At the r²SCAN+rVV10 level, SrRuB (P4/nmm, #129) shows a formation enthalpy of -0.31 eV per atom.
According to r²SCAN+rVV10, CsBSe2 (C2/c) has a formation enthalpy of -0.79 eV per atom.
According to r²SCAN, K2S2O6 (P321, #150) has a formation enthalpy of -1.78 eV per atom. Measurements on K2S2O6 (P321) find a formation enthalpy of -413.6 kcal/mol, or -1.794 eV/atom (trigonal).
According to r²SCAN, Ir2CoAl (Fm-3m) has a formation enthalpy of -0.44 eV per atom.